DFT results

* MgIrNiGa (space group F-43m): DFT (PBEsol) (remark: without LO-TO splitting) maximum zone-center phonon frequency (no LO-TO splitting) 339 cm^-1